Simulation summary

Q: What does PBE give for the (100) surface of ordered Mg0.2Zn0.8S in I-4 (film 4.3 angstroms in thickness) (remark: doubtful: it includes the strain energy of another functional's geometry)?
A: The surface energy σ is 0.7 J/m2.

Q: What does MACE-MPA-0 (machine-learned potential) give for the (11-20) surface of HfZr2NbN4 in P-6m2 (film 7.7 angstroms in thickness)?
A: The surface energy σ is 2.1 J/m2.

Task: estimate the PBEsol result for the (010) surface of NiSi in Pmmn (film 11.4 angstroms in thickness).
Answer: surface energy σ 1.9 J/m2

Q: What does MS2 give for the (111) surface of Al in Fm-3m (16.2 Å film)?
A: The surface energy σ is 1.0 J/m2.
As measured, Al (Fm-3m) has a mean surface energy of 1.14 J/m² (at 23-32% of melting temperature, possibly oxidized surface, void annealing).

Task: estimate the r2SCAN result for the (111) surface of gamma′-TaCo3 (film 8.3 angstroms in thickness).
Answer: surface energy σ 3.1 J/m2

Q: What does PBE give for the (10-10) surface of epsilon-TiO (film 11.6 angstroms in thickness)?
A: The surface energy σ is 1.9 J/m2.

Task: estimate the PBE result for the (010) surface of IrNiSi2 in Pmc21 (12.0 Å film).
Answer: surface energy σ 2.6 J/m2

Task: estimate the PBEsol result for the (110) surface of D03 Fe3Ga (film 4.0 angstroms in thickness).
Answer: surface energy σ 2.2 J/m2

Q: What does PBE give for the (010) surface of Zr4CN in Cmmm (film 15.3 angstroms in thickness) (remark: doubtful: it includes the strain energy of another functional's geometry)?
A: The surface energy σ is 1.9 J/m2.

Task: estimate the r2SCAN result for the (110) surface of B2 W0.5Mo0.5 (film 4.4 angstroms in thickness).
Answer: surface energy σ 3.1 J/m2

Q: What does rev-vdW-DF2 give for the (100) surface of Zr2Au in I4/mmm (film 8.3 angstroms in thickness) (remark: doubtful: it includes the strain energy of another functional's geometry)?
A: The surface energy σ is 2.0 J/m2.

Task: estimate the PET-OMat-S (machine-learned potential) result for the (001) surface of ZrTiO4 in P2/c (10.3 Å film).
Answer: surface energy σ 1.0 J/m2

Q: What does PBEsol give for the (101) surface of LaRu2P2 in I4/mmm (film 3.8 angstroms in thickness)?
A: The surface energy σ is 1.8 J/m2.

Task: estimate the PET-OMAD-S (machine-learned potential) result for the (110) surface of zinc-blende MgSe in F-43m (film 12.6 angstroms in thickness).
Answer: surface energy σ 0.5 J/m2

Task: estimate the PBEsol result for the (110) surface of GaAlP2 in I-42d (5.8 Å film).
Answer: surface energy σ 1.0 J/m2

Task: estimate the PBEsol result for the (010) surface of Ta3CN2 in Amm2 (13.7 Å film).
Answer: surface energy σ 3.5 J/m2

Task: estimate the PET-MAD-S 1.6 (machine-learned potential) result for the (100) surface of Ca2Au2Pb in P4/mbm (film 3.9 angstroms in thickness).
Answer: surface energy σ 0.9 J/m2

Task: estimate the PBEsol result for the (100) surface of Pd3Ag in I4/mmm (film 5.8 angstroms in thickness).
Answer: surface energy σ 1.7 J/m2

Task: estimate the vdW-DF-cx result for the (11-20) surface of AgCuAl2O4 in P-6m2 (5.8 Å film).
Answer: surface energy σ 1.7 J/m2

Q: What does PBE give for the (0001) surface of In2O3 in P3_121 (film 9.8 angstroms in thickness) (remark: doubtful: it includes the strain energy of another functional's geometry)?
A: The surface energy σ is 1.1 J/m2.

Task: estimate the r²SCAN+rVV10 result for the (010) surface of V3Ga in Cmmm (film 6.2 angstroms in thickness) (remark: doubtful: it includes the strain energy of another functional's geometry).
Answer: surface energy σ 2.3 J/m2

Task: estimate the PW91 result for the (11-20) surface of Ga2CO in P3m1 (9.9 Å film) (remark: doubtful: it includes the strain energy of another functional's geometry).
Answer: surface energy σ 1.2 J/m2

Task: estimate the PBEsol result for the (010) surface of PtGe2 in Pnnm (6.2 Å film).
Answer: surface energy σ 1.2 J/m2

Task: estimate the PBE result for the (11-20) surface of ordered CdSe0.5Te0.5 in R3m (film 6.7 angstroms in thickness) (remark: doubtful: it includes the strain energy of another functional's geometry).
Answer: surface energy σ 0.2 J/m2